Q: What does DFT-HSE06 give for Cl2Hg3S2 in Cmcm?
A: The calculated electronic band gap is 3.00 eV.
In experiments on Cl2Hg3S2 (I213), the band gap is 2.56 eV (indirect).